Simulation summary

Crystal & Symmetry & Case & lab value & Method & Remark & Result \\
\hline
AsCl$_3$ & R-3, No. 148 & at 6 GPa & - & GW (G0W0@PBEsol) & - & computed smallest direct gap 4.840 eV \\
CoNi2Si2 & I4/mmm & on the lattice of WNi2Si2 & - & HSE06 hybrid DFT & - & net magnetization 0.28 Bohr magnetons per atom \\
C$_3$NH$_5$Cl & - & 2D sheet & - & mBEEF & - & IP 7.29 eV \\
W$_5$Ta$_2$Cu & Pm, No. 6 & - & - & MACE-MPA-0 (machine-learned potential) & - & polycrystalline shear modulus in the Voigt-Reuss-Hill approximation 85.53 GPa; isotropic Young's modulus in the Voigt–Reuss–Hill (VRH) scheme 232.1 GPa; Poisson's ratio ν$_H$ in the Hill approximation 0.357; polycrystalline longitudinal sound velocity 4.700 km s⁻¹; polycrystalline shear wave velocity 2.218 km s⁻¹; θ$_D$^el 294.6 K \\
HfSi & P6$_3$/mmc, No. 194 & - & - & HSE06 hybrid DFT & - & density of electronic states g(E) within roughly 0.2 eV on either side of the Fermi level 0.116 states/eV per atom \\
IrMnSrAs$_2$ & F222, No. 22 & +1.6% uniaxial strain along [001] & - & PBEsol+DMFT & - & maximum PM-phase persistent d-shell moment 2.512 Bohr magnetons; maximum short-time (τ = 0) d-shell moment 2.957 Bohr magnetons \\
Sc3Ni2Cd & P4/mmm & - & - & DFT (PBEsol) & - & density of electronic states g(E) within roughly 0.2 eV on either side of the Fermi level 0.749 states/eV per atom; polycrystalline shear modulus in the Voigt-Reuss-Hill approximation 35.95 GPa; isotropic Young's modulus in the Voigt–Reuss–Hill (VRH) scheme 96.00 GPa; elastic stiffness coefficient c$_{13}$ 82.13 GPa; elastic stiffness coefficient c$_{33}$ 115.0 GPa; elastic stiffness coefficient c$_{44}$ 54.06 GPa \\
NaCl-type HgSe & - & started as I4/mmm & HgSe (sphalerite, F-43m): formation enthalpy -58.6 kJ/mol & r2SCAN meta-GGA & - & ΔH$_f$ -0.12 eV/atom \\
ZrNiSi3 & Cmmm & - & - & AM05 & - & density of electronic states g(E) within roughly 0.2 eV on either side of the Fermi level 0.212 states/eV per atom \\
monoclinic NbAlO$_4$ & - & -0.8% uniaxial strain along [010] & - & r2SCAN meta-GGA & - & harmonic mean of the directional hole effective masses 2.893 m0; E(ε) − E(0) 0.738 meV per atom; uniaxial stress (tension positive) -2.326 GPa \\
TaMo3Se6Te2 & Cm & +1% uniaxial strain along [100] & - & r2SCAN+D3(BJ) & - & atomic volume 22.3 Å³ per atom \\
Ni$_4$Y$_3$Ge$_4$ & Immm, No. 71 & - & - & r2SCAN+rVV10 & doubtful: it includes the strain energy of another functional's geometry & ΔH$_f$ -0.78 eV/atom \\
W3Au & Pm-3n & +1.6% uniaxial strain along [111] & - & HSE06 hybrid DFT & - & E(ε) − E(0) -1.128 meV per atom; uniaxial stress (tension positive) -0.501 GPa \\
Cu4Ru2NiAl9 & P4mm & - & - & DFT (PBEsol) & - & minimum optical phonon frequency ω$_{min}$ at the Γ point (imaginary modes negative) -26.82 1/cm \\
Ni$_2$PtCo$_6$ & P-3m1, No. 164 & - & - & r2SCAN meta-GGA & - & density of electronic states g(E) within roughly 0.2 eV on either side of the Fermi level 0.796 states/eV per atom; spin polarisation near the Fermi level -66.88 %; maximum site-projected spin moment 1.965 Bohr magnetons \\
Ga$_2$TeSe & P-6m2, No. 187 & - & - & DFT-LDA & - & harmonic mean of the directional hole effective masses 0.121 m0; ΔE relative to the P63mc configuration -0.020 meV per atom \\